DFT results

Q: What does r2SCAN meta-GGA give for CaTaNO₂ (I4/mcm, tetragonal)?
A: The m<sub>e</sub>* is 0.37 m0.

Q: What does HSE06 hybrid DFT give for MgBeC (F-43m)?
A: The m<sub>e</sub>* is 0.28 m0.

Task: estimate the r2SCAN meta-GGA result for Sn<sub>2</sub>Pt<sub>2</sub>SSe<sub>7</sub> (Cm).
Answer: m<sub>e</sub>* 0.47 m0

Task: estimate the OFR2 result for K<sub>2</sub>Cd<sub>2</sub>STe<sub>2</sub> (C2/m).
Answer: m<sub>e</sub>* 0.21 m0

Q: What does HSE06+D3 give for a sheet of Y2CI2 (P-3m1) (3 layers)?
A: The m<sub>e</sub>* is 0.34 m0.

Task: estimate the r2SCAN meta-GGA result for YNbSe4 (I41/a).
Answer: m<sub>e</sub>* 1.05 m0

Task: estimate the AM05 result for BaCa<sub>2</sub>MgSi<sub>2</sub>O<sub>8</sub> (P-3).
Answer: m<sub>e</sub>* 0.41 m0

Task: estimate the DFT (PBEsol) result for Rb<sub>2</sub>KTaNb<sub>2</sub>O<sub>9</sub> (P3m1).
Answer: m<sub>e</sub>* 0.65 m0

Task: estimate the DFT (PBEsol) result for BaLaCuS<sub>3</sub> (Cmcm).
Answer: m<sub>e</sub>* 0.70 m0

Q: What does HISS give for InGa<sub>4</sub>AsSb<sub>4</sub> (Cm)?
A: The m<sub>e</sub>* is 0.04 m0.

Q: What does HSE03+SOC give for KRhTe2 (P-3m1)?
A: The m<sub>e</sub>* is 0.27 m0.

Task: estimate the HSEsol result for Ga2GeTe (I-42d).
Answer: m<sub>e</sub>* 0.05 m0